## RuO4 in C2/c, +2% biaxial strain in the (001) plane
DD-r2SCANH results
calculated VBM–CBM gap: 4.79 eV

## Ti2CSi in P63/mmc
DFT (LDA) results
cell volume per atom: 12.3 Å3/atom

## LaCoGe3 (lanthanum cobalt germanide) in I4mm
PBEsol+DMFT results
largest long-lived d-shell local moment in the paramagnetic state: 0.102 μB
maximum equal-time d-shell moment: 1.369 μB
quasiparticle mass enhancement factor m*/mb: 1.134

## Ti-Rh compound Ti2Rh in I4/mmm, at 5 GPa
hybrid DFT (HSE06) results
density of states within about 0.2 eV of the Fermi energy: 0.309 states/eV per atom
mean Fermi speed: 5.799 10⁵ m/s

## In2Ga2SSe3 in Pm, -3.6% biaxial strain in the (001) plane, other dimensions held
r2SCAN+D3(BJ) results
reciprocal of the direction-averaged inverse hole effective mass: 0.347 m_e
E_strained − E_unstrained: 25.72 meV atom⁻¹
mean biaxial stress (tension positive): -4.616 GPa

## Sn6PdSe2 (tin palladium selenide) in P-62m
DFT (r2SCAN) results
cell volume per atom: 25.6 Å3/atom

## Zr3VCN3 in P4/mmm
MS-PBEl results
remark: not the ground state
density of states within about 0.2 eV of the Fermi energy: 0.341 states/eV per atom
spin polarization ratio near the Fermi energy: 36.89 %
largest atomic spin magnetic moment: 1.792 μB

## Mn-Co compound MnCo7 in Fm-3m
LDA+SOC results
density of states within about 0.2 eV of the Fermi energy: 1.716 states/eV per atom
largest atomic spin magnetic moment: 1.515 μB
max. abs. orbital moment on a single atom: 0.066 μB

## Zr2BiAs (zirconium bismuth arsenide) in R-3m
AM05 results
density of states within about 0.2 eV of the Fermi energy: 0.445 states/eV per atom
mean Fermi speed: 3.742 10⁵ m/s
isotropic shear modulus μ (Hill approximation): 51.03 GPa
polycrystalline Young's modulus (Hill): 131.5 GPa
elastic stiffness c11: 164.2 GPa
elastic stiffness c12: 59.45 GPa

## Zr-Sc-Rh-In compound Zr3Sc3Rh4In6 in Amm2
DFT (r2SCAN) results
density of states within about 0.4 eV of the Fermi energy: 0.553 states/eV per atom

## Lu-Pd-Al compound LuPdAl in Pnma, -3% uniaxial strain along [001]
DFT (r2SCAN) results
maximum first-shell Pd–neighbour separation r_max: 3.060 Å
average strain perpendicular to the loading direction: 1.172 %

## AcInOTe2 in P4/nmm
DFT (r2SCAN) results
electron effective mass: 0.90 m_e

## Mo2Cr3C2 (molybdenum chromium carbide) in C2/m
SevenNet-l3i5 (machine-learned potential) results
isotropic shear modulus μ (Hill approximation): 108.6 GPa
polycrystalline Young's modulus (Hill): 290.5 GPa
ν_VRH: 0.337
longitudinal sound speed in the polycrystalline material: 7.270 km s⁻¹
vt (polycrystal): 3.606 km s⁻¹
θD from elastic constants: 549.2 K

## C2H4N2S2 in P21/c, at 4 GPa
r2SCAN+D3(BJ) results
cell volume per atom: 10.2 Å3/atom

## Ge3SnSeTe3 in R3m
DFT (r2SCAN) results
D_calc: 5.890 g cm⁻³
mean NN distance: 2.819 Å
lattice parameter along the a axis: 4.194 Å
unit-cell parameter c: 44.33 Å
mean bond length between the Ge site and its 6 nearest neighbours: 3.041 Å

## Zn2HgSSe2 in Cmc21
hybrid DFT (HSE06) results
calculated minimum direct energy gap: 1.778 eV

## CdZn4S2Se3 in Imm2
hybrid DFT (HSE06) results
calculated VBM–CBM gap: 2.23 eV

## Ga3AlN3P in Pm
DFT (PBEsol) results
cell volume per atom: 13.0 Å3/atom

## Ti3Nb3Ge4 (titanium niobium germanide) in Amm2
DFT (r2SCAN) results
density of states within about 0.2 eV of the Fermi energy: 0.361 states/eV per atom

## MgCeRu2P2 (magnesium cerium ruthenium phosphide) in P-3m1
PET-OMat-S (machine-learned potential) results
isotropic shear modulus μ (Hill approximation): 70.35 GPa
polycrystalline Young's modulus (Hill): 178.7 GPa
elastic stiffness c11: 246.0 GPa
elastic stiffness c12: 87.82 GPa
elastic stiffness c13: 74.70 GPa
elastic stiffness c33: 205.8 GPa

## PbWF6 (lead tungsten fluoride) in I4/m
DFT (PBEsol) results
lowest zone-center optical phonon frequency (negative if imaginary): -29.55 cm-1

## C7H4NiO2S7 in C2/c, at 2 GPa
MACE-MPA-0+D3(BJ) (machine-learned potential) results
lowest zone-center optical phonon frequency (negative if imaginary): 36.73 cm-1

## Y4OTe5 in C2/m
DFT (PBEsol) results
calculated VBM–CBM gap: 0.00 eV

## Sr-Mn-Pb compound SrMnPb in P4/nmm
DFT (PBEsol) results
remark: not the ground state
lowest zone-center optical phonon frequency (negative if imaginary): 45.75 cm-1